DFT results

Formula & System & Method & Remark & Adsorption energy relative to that on the clean surface (positive = destabilized) [eV] \\
\hline
CH3CH(CH3)OH adsorbed on Ru(0001) precovered with 2.9 CH2CHCH2 per nm² & 1.02 nm² cell & RPBE//rev-vdW-DF2 & the same calculation in rev-vdW-DF2 missed its lab check on clean surfaces; it binds differently on the clean surface & 0.53 \\